crystal	theory	remark	further energy gain over its best ordinary site (at a site where it displaces an atom of the sheet, at coarser settings) [eV]
one B atom on free-standing h-BN monolayer with a V_4 pore (one N plus three neighbours removed) whose 6 rim atoms each bond one H	r2SCAN+rVV10	not checked against measurements	2.14